{"formula": "Zr₃CrN₄ (zirconium chromium nitride)", "sg": "R-3m", "xc": "SevenNet-0 (machine-learned potential)", "atomic volume [Å^3/atom]": 11.3}
{"formula": "MnNbO3", "sg": "R-3c", "case": "spins alternating (0001) planes", "xc": "BEEF-vdW", "remark": "doubtful: it includes the strain energy of another functional's geometry", "energy relative to the FM-initialized state [meV per Mn atom]": 99.19}